Simulation summary

wurtzite zinc sulfide (P6_3mc, hexagonal), started as wurtzite by rev-vdW-DF2 (remark: doubtful: it includes the strain energy of another functional's geometry) → energy relative to the P63mc (form 1) phase 3.63 meV/atom